DFT results

| compound | system | functional | remark | result |
|---|---|---|---|---|
| a-TiO2 | reaction Ti-O + NH3 → Ti-NH2 + H-O of one molecule with one Ti-O bond, attack at the Ti of one TiO5 unit, 1.79 Å bond picked for low final-state energy, leaving O shared by 2 Ti with a bridging angle of 138° | PBE0-D3(BJ) on r2SCAN+rVV10 geometries | barely checked against measurements; a learned potential made the glass; other bonds change too; probably about 0.2 eV too low, to judge by coupled cluster on molecules; the search is unsure in glasses with a metal; the attacked bond doesn't fully break | E(TS) − E(free molecule) − E(empty glass) 0.83 eV; reaction barrier measured from the molecule's most stable state beside the bond 1.64 eV |
| amorphous Si3N4 with 4.3 NH2 and 4.3 NH per nm² | reaction [C2H2N3]* + Ru(EtCp)2 → EtCp* + [C2H2N3]Ru(EtCp) (Ru(EtCp)2 = bis(ethylcyclopentadienyl)ruthenium) at a full inhibitor layer of 1,2,4-triazole (bound by triazole + NH2* → C2H2N3* + NH3; 3.4 per nm²), 1.16 nm² cell | ωB97M-V//r2SCAN+rVV10 | not checked against measurements; from a constrained structure, not a true saddle; its edge-sharing tetrahedra may be unusually reactive; one patch of a glass that a learned potential made; the slab has a lower form | transition-state energy referenced to the reactants at infinite separation 4.19 eV; ETS − EIS, with the adsorbed state as initial state (IS) 5.20 eV |
| non-crystalline SiO2 with 4.1 surface OH groups per square nanometer | reaction O-H* + MoOCl4 → O-MoOCl3* + HCl at a full inhibitor layer of ethanol (bound by EtOH + OH* → C2H5O* + H2O; 3.4 per nm²), less one molecule per cell,, surface cell area 1.45 nm² | HSE06-D3(BJ)//r2SCAN+rVV10 | not checked against measurements; an unconfirmed saddle; one patch of a glass that a learned potential made; the slab has a lower form | transition-state energy referenced to the reactants at infinite separation -0.18 eV; ETS − EIS, with the adsorbed state as initial state (IS) 0.87 eV; shift of the transition-state energy by the inhibitor, inhibited less uninhibited surface, each at its best site 0.23 eV |
| non-crystalline HfO2 with 6.7 surface OH groups per square nanometer | reaction [C5H7O2]* + HfCp2Cl2 → Cl* + [C5H7O2]Hf(C5H5)2Cl* (HfCp2Cl2 = dichlorobis(cyclopentadienyl)hafnium) at a full inhibitor layer of acetylacetone (enol) (bound by Hacac + OH* → C5H7O2* + H2O; 3.3 per nm²), less one molecule per cell,, surface cell area 1.19 nm² | rev-vdW-DF2//r2SCAN+rVV10 | not checked against measurements; one patch of a glass that a learned potential made | transition-state energy referenced to the reactants at infinite separation 0.61 eV; ETS − EIS, with the adsorbed state as initial state (IS) 1.20 eV; energy of the adsorbed products relative to the separated reactants 0.15 eV |
| bare Mo(110) | reaction AlEt3 → AlEt2* + Et* (AlEt3 = triethylaluminium) at a full inhibitor layer of (dimethylamino)trimethylsilane (bound by SiMe3(NMe2) → SiC5H14N* + ½ H2; 2.0 per nm²), 1.54 nm² cell | rev-vdW-DF2//r2SCAN+rVV10 | not checked against measurements; the inhibitors move aside, over an unknown barrier | transition-state energy referenced to the reactants at infinite separation -0.97 eV; ETS − EIS, with the adsorbed state as initial state (IS) 0.16 eV; shift of the transition-state energy by the inhibitor, inhibited less uninhibited surface, each at its best site 1.19 eV; energy of the adsorbed products relative to the separated reactants -1.86 eV |
| clean C54-TiSi2(001) | reaction Ru(EtCp)(NC4H4) → C11H12NRu* + H* (by C-H scission; Ru(EtCp)(NC4H4) = (ethylcyclopentadienyl)(pyrrolyl)ruthenium), surface cell area 1.57 nm² | rev-vdW-DF2//r2SCAN+rVV10 | r2SCAN+rVV10 missed its lab check on barriers; its electronic state is in doubt; the slab has a lower form | transition-state energy referenced to the reactants at infinite separation -3.28 eV |
| clean (100) surface of TiN | reaction [C4H9S]* + WCl5 → Cl* + [C4H9S]WCl4 at a full inhibitor layer of butanethiol (bound by BuSH → C4H9S* + ½ H2; 5.6 per nm²), surface cell area 1.78 nm² | optB88-vdW//r2SCAN+rVV10 | not checked against measurements; from a constrained structure, not a true saddle; other bonds change too; the reference layer relaxed to a lower form; the top may be a constrained point on the way into the layer | transition-state energy referenced to the reactants at infinite separation 2.02 eV |
| bare Ru(0001) | reaction Hf(NMe2)4 → C8H23HfN4* + H* (by C-H scission; Hf(NMe2)4 = tetrakis(dimethylamido)hafnium) at a full inhibitor layer of butylphosphonic acid (bound by BuPO3H2 → PC4H10O3* + ½ H2; 5.7 per nm²), less one molecule per cell,, 1.57 nm² cell | optB88-vdW//r2SCAN+rVV10 | not checked against measurements; from a constrained structure, not a true saddle; the reference layer relaxed to a lower form | transition-state energy referenced to the reactants at infinite separation 3.73 eV; ETS − EIS, with the adsorbed state as initial state (IS) 4.59 eV; shift of the transition-state energy by the inhibitor, inhibited less uninhibited surface, each at its best site 6.46 eV |
| bare tungsten(110) | reaction Hf(NMe2)4 → Hf(NMe2)3* + NMe2* (Hf(NMe2)4 = tetrakis(dimethylamido)hafnium) at a full inhibitor layer of isopropanol (bound by iPrOH → C3H7O* + ½ H2; 4.0 per nm²), surface cell area 1.48 nm² | optB88-vdW//r2SCAN+rVV10 | not checked against measurements; from a constrained structure, not a true saddle | transition-state energy referenced to the reactants at infinite separation 1.65 eV; ETS − EIS, with the adsorbed state as initial state (IS) 2.54 eV; shift of the transition-state energy by the inhibitor, inhibited less uninhibited surface, each at its best site 4.61 eV |
| non-crystalline Al2O3 with 7.2 surface OH groups per square nanometer | reaction O-H* + Ru(tmm)(CO)3 → O-Ru(CO)3(tmm·H)* (Ru(tmm)(CO)3 = tricarbonyl(trimethylenemethane)ruthenium) at a full inhibitor layer of butylphosphonic acid (bound by BuPO3H2 + OH* → PC4H10O3* + H2O; 5.4 per nm²), surface cell area 1.11 nm² | rev-vdW-DF2//r2SCAN+rVV10 | not checked against measurements; a structure isn't fully relaxed; from a constrained structure, not a true saddle; one patch of a glass that a learned potential made; the reference layer relaxed to a lower form; the slab has a lower form | transition-state energy referenced to the reactants at infinite separation 13.43 eV; ETS − EIS, with the adsorbed state as initial state (IS) 13.93 eV; shift of the transition-state energy by the inhibitor, inhibited less uninhibited surface, each at its best site 12.73 eV |
| Si(111), with one Cl on each top Si atom | etch step (*Si)3SiCl + Cl(g) → (*Si)2SiCl2 + *Si• (Cl• breaking the Si-Si back bond), 1.15 nm² cell | RPBE//r2SCAN+rVV10 | r2SCAN+rVV10 missed its lab check on barriers; its electronic state is in doubt; semilocal DFT tends to lower or remove radicals' barriers; the etchant has already bound at the start; the saddle may be that of another motion; without the halogen atom's spin-orbit coupling | energy of the TS referenced to the separated reactants 0.36 eV |
| non-crystalline Ta2O5 with 4.7 surface OH groups per square nanometer | reaction O-H* + Hf(NMe2)4 → O-Hf(NMe2)3* + HNMe2 (Hf(NMe2)4 = tetrakis(dimethylamido)hafnium) at a full inhibitor layer of (dimethylamino)trimethylsilane (bound by SiMe3(NMe2) + H* → SiC3H9* + C2H7N; 3.9 per nm²), surface cell area 1.27 nm² | rev-vdW-DF2//r2SCAN+rVV10 | not checked against measurements; from a constrained structure, not a true saddle; one patch of a glass that a learned potential made; the slab has a lower form | transition-state energy referenced to the reactants at infinite separation 4.98 eV; ETS − EIS, with the adsorbed state as initial state (IS) 5.60 eV |
| bare copper(111) | reaction Cu(hfac)2 → Cu(hfac)* + hfac* (Cu(hfac)2 = bis(hexafluoroacetylacetonato)copper), surface cell area 1.48 nm² | rev-vdW-DF2//r2SCAN+rVV10 | r2SCAN+rVV10 missed its lab check on barriers | transition-state energy referenced to the reactants at infinite separation -1.33 eV; largest local barrier along the path, from an on-path minimum 0.16 eV |